- Mg3Zn3Se5O (space group R3), neutral Se vacancy (site 2 of 3), 24-atom cell: DFT (PBEsol) (remark: doubtful) calculated largest energy gap near the Fermi level 1.673 eV
- bcc Fe (space group Im-3m), (001) surface, 5.6 Å film: AM05 magnetic moment 2.69 μB per atom
- MgCd2O3 (space group P3m1), (11-20) surface, 3.5 Å film: HSE06 hybrid DFT conduction band minimum below the vacuum level 3.44 eV
- PbTe, thin (001)-oriented layer, about 10 Å thick: DFT-LDA ionization potential 4.75 eV
- HInO2 (space group Pmn21), (100) surface, 13.3 Å film: PBE+D3 conduction band minimum below the vacuum level 4.92 eV
- Al3Ni2 (space group No. 166), Cu_Ni center, 12.5% Cu: DFT (PBEsol) electronic density of states near the Fermi level (within about 0.4 eV) 0.612 states/eV per atom
- Hf2CSn MAX phase (space group No. 194): DFT (PBEsol) (remark: doubtful) electronic density of states near the Fermi level (within about 0.4 eV) 0.320 states/eV per atom
- 2H-ZnS(10-10) surface, 6.6 Å film: PBE+D3(BJ) conduction band minimum below the vacuum level 3.52 eV [experimental value: ZnS (phase not stated): electron affinity = 3.9 eV (300 K)]
- SnGeO4(100) surface (space group No. 65), 9.8 Å film: RPBE ionization potential 7.60 eV
- θ-TaN (space group No. 187): DFT (PBEsol) D_calc 15.20 g cm⁻³, average nearest-neighbor distance 2.218 angstrom, average distance from N to its 6 nearest neighbors 2.218 angstrom [experimental value: TaN (phase not stated): density = 13.8 g/cm³ (given as specific gravity)]
- BiSb3Se4Te2, atomically thin sheet: DFT (PBE) conduction band minimum below the vacuum level 4.63 eV
- rhombohedral NaNbO3(11-20) surface (space group No. 161), 5.4 Å film: DFT (PBEsol) ionization potential 5.40 eV